Simulation summary

Task: estimate the HSE06 result for IrVO<sub>4</sub> in I4<sub>1</sub>md.
Answer: theoretical minimum direct energy gap 0.75 eV, density 8.38 g/cm^3 and formation energy with respect to competing phases 24 meV/atom

Q: What does r2SCAN give for NaCa12Sn4SbTe18 in Cm?
A: The incompressibility is 37 GPa.

Q: What does r²SCAN+rVV10 give for Ti<sub>3</sub>Cu<sub>2</sub>ZnAl<sub>6</sub> in P4/mmm?
A: The heat of formation is -0.42 eV per atom.

Q: What does r2SCAN give for ordered YGe<sub>0.5</sub>Si<sub>0.5</sub>(10-2) surface in P2<sub>1</sub>/m?
A: The E<sub>vac</sub> − E<sub>F</sub> is 3.05 eV.

Q: What does PBEsol give for NaSc7N7 in P4/mmm (remark: the magnetic order is undecided)?
A: The site magnetic moment (max.) is 0.05 μ_B, the J<sub>s</sub> is 0.04 T and the spin polarization ratio at the Fermi energy (absolute value) is 37 %.

Task: estimate the HSE06 result for half-Heusler zirconium nickel tin.
Answer: heat of formation -0.80 eV per atom

Task: estimate the r²SCAN+rVV10 result for Zn<sub>2</sub>BeTe<sub>3</sub> in Cmc2<sub>1</sub>.
Answer: heat of formation -0.50 eV per atom

Task: estimate the r2SCAN result for Ni<sub>3</sub>InC in Cmcm.
Answer: average volume per atom 12.1 Å3/atom

Q: What does r2SCAN give for the (100) surface of Gd16Si8O39 in P1?
A: The surface energy σ is 0.88 J/m2.

Q: What does HSE06 give for K<sub>2</sub>SbOF<sub>5</sub> in C2/m?
A: The theoretical energy band gap is 5.14 eV.

Task: estimate the r2SCAN result for CaLaAlO<sub>4</sub> in I4mm.
Answer: heat of formation -3.47 eV per atom

Q: What does r2SCAN give for V<sub>2</sub>W in I4/mmm?
A: The average volume per atom is 14.1 Å3/atom.

Task: estimate the rev-vdW-DF2 result for Zn8AuSb16F63 in Cm.
Answer: heat of formation -2.31 eV per atom

Q: What does r2SCAN give for Co<sub>4</sub>GeB(100) surface in Pnma?
A: The surface energy σ is 1.98 J/m2.

Q: What does r2SCAN give for Ba<sub>3</sub>ZnO in Pnma?
A: The average volume per atom is 32.1 Å3/atom.

Q: What does r2SCAN give for Pd<sub>4</sub>CuAg(01-12) surface in P-3m1?
A: The surface energy σ is 1.40 J/m2.

Q: What does r2SCAN give for InPO4 in Pnma?
A: The heat of formation is -2.25 eV per atom.

Q: What does G0W0 from r²SCAN give for aluminum thiophosphate (AlPS<sub>4</sub>) in P2<sub>1</sub>/c?
A: The theoretical QP gap at the G0W0 level is 4.60 eV.

Q: What does HSE06 give for ZnBeSe<sub>2</sub> in Pmn2<sub>1</sub>?
A: The theoretical minimum direct energy gap is 3.38 eV and the theoretical band-gap energy (incl. SOC) is 3.30 eV.

Q: What does r²SCAN+rVV10 give for MgPtTe in F-43m?
A: The density is 9.08 g/cm^3, the crystal binding energy relative to isolated atoms is 4.19 eV per atom and the electronic DOS g(E<sub>F</sub>) is 0.135 per eV per atom.

Q: What does r²SCAN+rVV10 give for the (010) surface of LaAcN2 in Pc?
A: The ionisation potential from a semi-local functional is 2.27 eV and the electron affinity E<sub>ea</sub> calculated with a semilocal XC functional is 1.61 eV.

Task: estimate the r²SCAN+U+rVV10 result for CuGe<sub>2</sub>O<sub>5</sub> in P2<sub>1</sub>/m.
Answer: site magnetic moment (max.) 0.74 μ_B, J<sub>s</sub> 0.00 T and E(lowest non-FM order) − E(FM) -11.8 meV per magnetic atom

Q: What does BEEF-vdW give for Ba<sub>3</sub>Ta<sub>6</sub>Si<sub>4</sub>O<sub>26</sub> in P-62m?
A: The heat of formation is -2.99 eV per atom.

Task: estimate the r2SCAN result for the (010) surface of YPd4HgCd in Cmmm.
Answer: surface energy σ 0.89 J/m2

Task: estimate the r2SCAN result for ordered In<sub>0.5</sub>Ga<sub>0.5</sub>S in Pmn2<sub>1</sub>.
Answer: average volume per atom 23.2 Å3/atom

As measured, ZrTi2O6 (srilankite, Pbcn) has a density of 4.77 g/cm³.
Q: What does HSE06 give for ZrTi2O6 in Pnma?
A: The theoretical minimum direct energy gap is 4.65 eV and the density is 4.99 g/cm^3.

Task: estimate the r²SCAN+rVV10 result for TiSnMoO<sub>7</sub>(001) surface in P2<sub>1</sub>/m.
Answer: ionisation potential from a semi-local functional 8.94 eV and electron affinity E<sub>ea</sub> calculated with a semilocal XC functional 6.80 eV

Task: estimate the HSEsol result for Bi<sub>2</sub>Mg<sub>23</sub>Hg<sub>8</sub>Te<sub>31</sub> in Pm.
Answer: density 5.03 g/cm^3 and formation energy with respect to competing phases 49 meV/atom

Task: estimate the r2SCAN result for the (21-30) surface of Sr4ZrIr2O9 in P321 (remark: may be polar).
Answer: surface energy σ 1.10 J/m2

Task: estimate the r2SCAN result for Zr2N2Po in I4/mmm.
Answer: incompressibility 99 GPa

Q: What does r²SCAN+rVV10 give for Li2CaRh2Ga2 in R-3m?
A: The net spin moment is 0.00 μB per atom.

In the lab, Se0.5Te0.5 (alloy, P3121) shows an optical gap of 0.75 eV (approximate, nominal composition, optical absorption).
Q: What does G0W0 with spin-orbit coupling give for TeSe in P3121?
A: The theoretical energy band gap is 0.91 eV.